Calculated properties

- tetragonal Cs2Pb2Cl3Br3 in #99, at 0.5 GPa: DFT (PBEsol) a 5.698 angstrom, c 11.54 angstrom, D_calc 4.550 g/cm³, mean NN distance 3.017 angstrom, shortest Cs–neighbor distance in the first coordination shell 3.681 angstrom, d_max from Cs to its first coordination shell 4.086 angstrom
- SiGe11 in P3m1, +0.75% uniaxial strain along [11-20]: DFT (PBE) a 4.042 angstrom, c 19.98 angstrom, D_calc 4.835 g/cm³, mean NN distance 2.475 angstrom, shortest Si–neighbor distance in the first coordination shell 2.443 angstrom, d_max from Si to its first coordination shell 2.469 angstrom
- 2H-TaS2, at 1.5 GPa: PBE+D3(BJ) a 3.286 angstrom, c 11.81 angstrom, D_calc 7.369 g/cm³, mean NN distance 2.461 angstrom, shortest Ta–neighbor distance in the first coordination shell 2.461 angstrom, d_max from Ta to its first coordination shell 2.461 angstrom; vs measured: TaS2 (2H, P63/mmc) at ambient pressure: a = 3.31, c = 12.07 Å; TaS2 (hexagonal, P63/mmc) at ambient pressure: density 6.86 g/cm³
- orthorhombic ordered Ga0.875Al0.125Sb in #25: DFT (PBEsol) a 4.334 angstrom, lattice parameter b 8.670 angstrom, c 12.19 angstrom, D_calc 5.397 g/cm³, mean NN distance 2.647 angstrom, shortest Sb–neighbor distance in the first coordination shell 2.645 angstrom
- VSi in Cmmm: DFT (PBE) a 3.270 angstrom, lattice parameter b 4.264 angstrom, c 3.731 angstrom, D_calc 5.044 g/cm³, mean NN distance 2.481 angstrom, d_min(V–any atom) 2.481 angstrom
- La2YAl3O9 in Cmmm, at 12 GPa: DFT (PBEsol) a 5.204 angstrom, lattice parameter b 15.60 angstrom, c 3.676 angstrom, D_calc 6.587 g/cm³, mean NN distance 1.983 angstrom, shortest Y–neighbor distance in the first coordination shell 2.542 angstrom
- orthorhombic ordered CoHg1.5Cd0.5 in #65: DFT (PBE) a 9.234 angstrom, lattice parameter b 9.243 angstrom, c 2.863 angstrom
- trigonal Mg6S3Te2Se in #157: DFT (PBE) a 7.386 angstrom, c 6.896 angstrom, D_calc 2.937 g/cm³, mean NN distance 2.537 angstrom, shortest Te–neighbor distance in the first coordination shell 2.743 angstrom, d_max from Te to its first coordination shell 2.821 angstrom